Computed values

Within DFT (LDA), LuCuSi (space group P6_3/mmc, hexagonal) is found to have a near-Fermi-level density of states (DOS, window half-width ≈ 0.4 eV) of 0.415 states/eV per atom. Within r²SCAN+SOC, VPdIr4 (space group C2/m, monoclinic) is found to have a near-Fermi-level density of states (DOS, window half-width ≈ 0.4 eV) of 0.983 states/eV per atom. ordered Mg0.5Cd0.5Y3Al2 (space group P4/mmm, tetragonal) ((2,2) superlattice) was studied in r²SCAN+SOC, where its near-Fermi-level density of states (DOS, window half-width ≈ 0.4 eV) equals 0.514 states/eV per atom. Within AM05, NaCl-type mercury(II) telluride is found to have a near-Fermi-level density of states (DOS, window half-width ≈ 0.4 eV) of 0.498 states/eV per atom.